{"compound": "N diffusion along the Σ13 (320)[001] symmetric tilt grain boundary in fcc Cu", "method": "RPBE", "remark": "the same calculation in r2SCAN missed its lab check", "barrier to interstitial diffusion of N along [001] [eV]": 0.53, "barrier to interstitial diffusion of N along [2-30] [eV]": 1.13}